Formula & Functional & Al-O distance in the transition state (breaking bond) [Å] & Magnitude of the transition state's imaginary frequency (rigid slab) [cm-1] & Net Bader charge on the adsorbate in the transition state [e] & Zero-point correction to the forward barrier [eV] \\
\hline
reaction Al(CH3CH(CH2)CH3)(CH3O)* → Al(CH3CH(CH2)CH3)* + CH3O* on Al-terminated D023-ZrAl3(110) & rev-vdW-DF2 & 2.13 & 72 & -0.77 & -0.02 \\